Within PBEsol, a (001) surface slab of Y-Al compound YAl (approx. thickness 11 Å, Ga instead of the outermost Al) is found to have a workfunction of 3.40 eV.
Within PBEsol, a tungsten-for-niobium substitution (next to 2 Hf, 10 Nb and 2 Ti) in ordered Hf0.5Ti0.5Nb3 in Cmmm (sublattice concentration 1/24) is found to have a near-Fermi-level density of states (DOS, window half-width ≈ 0.4 eV) of 1.467 states/eV per atom.
Within rev-vdW-DF2, the titanium hafnium tantalum selenide TiHf2TaSe8 in C2/m is found to have a formation energy of -1.14 eV/atom.
Within r2SCAN, Pb substituting for Al in Ga3AlP4 in C2221 (1 in 8) is found to have an a of 10.97 angstrom, a unit-cell parameter b of 10.97 angstrom, a lattice parameter c of 5.478 angstrom, a mean dopant–neighbour distance over the 4 closest atoms of 2.651 angstrom and a relative change in volume per atom of 1.341 %.
Within r2SCAN, a neutral chromium antisite on the vanadium site in vanadium chromium manganese germanide VCrMnGe in F-43m (32-atom simulation cell) (remark: doubtful: the run may have ended in a false, metastable or unconverged electronic or spin state) is found to have a near-Fermi-level density of states (DOS, window half-width ≈ 0.4 eV) of 0.557 states/eV per atom, an electron spin polarization in an energy window around EF of -67.02 %, a total magnetization of the cell of 19 μB and a largest on-site spin moment of 1.876 μB.
Within SevenNet-0 (machine-learned potential), the cesium rhodium selenide CsRhSe2 in P-3m1 is found to have a cell volume per atom of 27.1 Å³/atom.
Within PBEsol, a (110) film of MgIr8 (about 12 Å thick ({100} on the underlying cubic axes)) is found to have an a of 3.847 angstrom, a unit-cell parameter b of 11.53 angstrom, a mean nearest-neighbor separation of 2.646 angstrom and a vertical distance between the top and bottom atoms of 9.424 angstrom.
As substituting for Sn in Ag2La4HgSn in Pmmm (1 in 4) was studied in r2SCAN, where its substitution energy E_sub equals -1.07 eV.